crystal, space group, system, method, remark, result
Mn substituting for Co at the coincidence interface of B20 CoSi(001) with Ti-terminated TiN(111), -, "most stable site, one solute atom per 1.15 nm², matched at 6:15 surface cells, rotated by 0°, TiN strained by 1.5% and -2.4%", r²SCAN, "an idealized interface, with no sites tried inside the TiN; r2SCAN probably overstates its magnetism; the host has moments that may be an artifact; the interface was relaxed in a higher electronic state", shortest Mn–Si interatomic distance involving the solute 2.45 angstrom; shortest Mn–Co interatomic distance involving the solute 2.53 angstrom; shortest Mn–Ti interatomic distance involving the solute 2.89 angstrom; Q_Bader(Mn solute) 0.44 e; Hirshfeld-projected local moment on the Mn impurity atom 3.10 μB; Voronoi volume of the Mn solute 13.3 Å³
LiF(100), -, "ligand transfer F* + Al(CH3)2(OCH3) → OCH3* + AlF(CH3)2, which hands OCH3 to a top Li atom (originally bonded to 5 F), 1.18 nm² cell", rev-vdW-DF2//r2SCAN+rVV10, not checked against measurements, "initial-state adsorption energy E_ads (negative values indicate binding) -1.27 eV; ΔE_rxn (separated reactants → separated products) 0.44 eV; energy change from the separated reactants to the products as adsorbed, desorption not included -0.69 eV; ΔE_des of the gaseous product 1.13 eV"
"Lu-substituted In2O3 (Ia-3, 1.56% of In atoms replaced, dopant density 4.8×10²⁰ cm⁻³)", -, "periodic array of neutral dopants, site beside 6 O, at the undoped r2SCAN lattice, site symmetry 2, no spin-orbit coupling", TASK on r2SCAN geometries, "not checked against measurements; another form is close in energy, and other methods may prefer it", "energy shift of the top of the valence band on doping, with the cores of the host atoms lined up -0.006 eV; spectral weight PKm(k) of the valence band edge state 98 %; Lu character at the top of the valence band 0.1 %; doping-induced conduction band edge shift (aligned at the host cores) 0.042 eV; Bloch spectral weight of the CB edge 99 %; Lu character of the CBM 0.4 %"
ZrHfO4, #7, "Al–W defect pair (Al(Zr)–W(Hf)), polar orthorhombic phase, Hf and Zr in alternate (001) planes, charge -3, spin 1, about C1 symmetry, nucleus: Hf with 7 O at 2.07 to 2.22 Å, 3.31 Å from the atom with the most spin", HSE06, hardly checked against measurements for such a metal; the isotropic part lacks core polarization, ¹⁷⁷Hf A-tensor eigenvalue of smallest magnitude 4.23 MHz; principal component of A(¹⁷⁷Hf) with the second-largest magnitude 4.89 MHz; principal component of A(¹⁷⁷Hf) with the largest absolute value 5.83 MHz
MgO, Fm-3m, "Ti on Mg's site next to interstitial H, charge 0, spin 1/2, about Cs symmetry, nucleus: O with 6 Mg at 2.03 to 2.19 Å and 1 H at 2.04 Å, 3.65 Å from the atom with the most spin", HSE06, -, p-projected spin magnetization within the atom's PAW sphere -0.005 electrons
O vacancy near the interface of SiO2 on Si3N4 (model 2), -, "2.2 Å into the amorphous SiO2 from interface 1, at a site bonded to 2 Si", HISS, one site in one model; a metastable level in HSE06; the same calculation in HSE06 missed its lab check, "ε(+2/+1) − E_VBM, a-Si3N4 0.90 eV; ε(+1/0) − E_VBM, a-Si3N4 0.52 eV"
[VF3(OH)(H2O)2]⁻(aq), -, "distorted octahedral, triplet", ωB97M-V/SMD//B3LYP-D4 with no outer waters, -, HOMO energy -8.208 eV; lowest unoccupied MO energy (orbital may be spatially diffuse) 0.710 eV; solvation energy ΔE_solv in implicit solvent -390.2 kJ/mol; dipole moment (origin at the center of mass) 14.59 D
"cleavage of the Si-N bond of SiF2-NH in ring SiF2NH(SiH2NH)3, a cluster model of silicon nitride, by HF plus H3O⁺ in water", -, "3 further explicit waters, etchant at 1 mol/L, its parts already together, an alternative to the lowest path found, associative path", ωB97M-V/SMD//B3LYP-D4, this method missed its lab check; ωB97M-V's Si-N barriers are far below those from measured etch rates, "effective activation Gibbs energy at 25 °C (maximum rise above the lowest preceding minimum, reactants included) 49.0 kJ/mol"
Se-decorated O vacancy near the interface of amorphous SiO2 on amorphous InGaZnO4, -, 1.3 Å into the amorphous InGaZnO4 from interface 1, HSE06, one site in one model; includes a wider rearrangement of the stack; not checked against measurements, "dissociation energy for release of a free Se atom, defect charge q = +1 in both initial and final states 2.45 eV; dissociation energy for release of a free Se atom, defect charge q = 0 in both initial and final states 3.00 eV"
ZnGaInO4, #10, "N–W defect pair (N(O)–W(In)), Ga and Zn ordered in rows, charge +1, spin 1/2, on the In site with 6 O at a mean 2.19 Å and the O site with 1 Ga and 3 In at a mean 2.15 Å, about Cs symmetry", PBEsol on HSE06 geometries, sensitive to the k-mesh, net unpaired spin on all gallium atoms combined 0.01 electrons; net unpaired spin on all indium atoms combined 0.08 electrons; net unpaired spin on all nitrogen atoms combined -0.02 electrons; net unpaired spin on all oxygen atoms combined 0.29 electrons; net unpaired spin on all tungsten atoms combined 0.62 electrons; net unpaired spin on all zinc atoms combined 0.01 electrons
baddeleyite-type HfO2, -, "Sc–Zr defect pair (Sc(Hf)–Zr(Hf)), charge +1, spin 1, about C1 symmetry, nucleus: Hf with 7 O at 2.04 to 2.24 Å, 2.16 Å from the atom with the most spin", r2SCAN on HSE06 geometries, -, N↑ − N↓ in the atom's Voronoi cell -0.013 electrons
cubic diamond (C), -, "Al–B defect pair (Al(C)–B(C)), charge -1, spin 1/2, about C3v symmetry, nucleus: B with 3 C at 1.54 Å and 1 Al at 1.86 Å, part of the defect and with the most spin", r2SCAN on HSE06 geometries, in a test radical the isotropic part was over 25% off the all-electron value, a_iso(¹¹B) 68.7 MHz; axial part b of the boron-11 hyperfine tensor (where A∥ = a + 2b) 43.9 MHz